rock-salt TiC (Fm-3m) / r2SCAN / calculated E_gap: 0.00 eV
ScAlN₂ (P4/nmm, tetragonal), (001) slab, thickness t = 8.4 Å / HSEsol / calculated E_gap: 1.84 eV
ZrTi4Fe5 (P4/mmm), (110) surface, 8.4 Å film / HSE06 / calculated E_gap: 0.00 eV
HfTa2Ge2 (P4/mbm), (100) surface, 3.5 Å film / LDA / calculated E_gap: 0.00 eV
pyrochlore Lu2Zr2O7 (Fd-3m) / LDA / calculated E_gap: 2.23 eV
SrNi2F6 (P-31m) / HSE06 / calculated E_gap: 6.33 eV
NbWMo₂ (Immm, orthorhombic) / MS-B86bl / calculated E_gap: 0.00 eV
La₂BiSbO₄Te₂ (Amm2, orthorhombic) / HSE06 / calculated E_gap: 1.29 eV
CsMgBr₃ (P6₃/mmc, hexagonal), (101̄0) slab, thickness t = 13.1 Å / HSE06 / calculated E_gap: 5.34 eV
MgSc₄Ag (P4/mmm, tetragonal), (101) slab, thickness t = 12.6 Å / HSE12 / calculated E_gap: 0.00 eV
Ba₂AlBiO₆ (Fm3̄m, cubic) / r2SCAN / calculated E_gap: 0.19 eV
RuCo₄Ni (Amm2, orthorhombic), (110) slab, thickness t = 6.4 Å / HSE06 / calculated E_gap: 0.00 eV
TaSn (P2₁3, cubic), (001) slab, thickness t = 10.8 Å / HSE03 / calculated E_gap: 0.00 eV
CoNi₅ (Cmmm, orthorhombic), (010) slab, thickness t = 10.4 Å / HSEsol / calculated E_gap: 0.00 eV
HgPF₆Br (P1, triclinic) / rVV10 / calculated E_gap: 1.66 eV
W₂IrRh₅ (Amm2, orthorhombic) / HSE12s / calculated E_gap: 0.00 eV